First-principles data

With r2SCAN, we obtain for beta-TeO3 (remark: without LO-TO splitting) a highest Γ-point phonon frequency of 847 cm⁻¹.
Calculations on rhombohedral HgIn2Se2 [R-3m, rhombohedral] with r²SCAN+rVV10 yield an enthalpy of formation of -0.4 eV per atom.
Calculations on RePCl [P21/c] with r2SCAN yield a V/N of 19 Å³/atom.
Calculations on Ba2AgF7 [C2/m] with r²SCAN+rVV10 yield a V/N of 16 Å³/atom.